First-principles data

Within DFT-r2SCAN, Zr5Pb3Se in P63/mcm is found to have a rms displacement along one axis at 298 K (Zr) of 0.076 Å, a rms displacement along one axis at 298 K (Pb) of 0.074 Å and a rms displacement along one axis at 298 K (Se) of 0.079 Å. BaSrZrSnO₆ in No. 216 was studied in DFT-HSE06, where its electronic permittivity equals 3.94, its refractive index equals 1.99, its birefringence equals 0.000, its reflectance below the gap equals 0.109 and its electronic polarisability equals 16.7 Å³ per formula unit.